Computed values

Si dangling bond (backed by three O) with added H near the interface of SiO2 on Si(001), 3.1 Å into the amorphous SiO2 from interface 1
functional: DFT-HSE06
remark: one site in one model; shallow levels aren't counted; a lower structure may be missing
stable charge state throughout the Si band gap: 0.00 e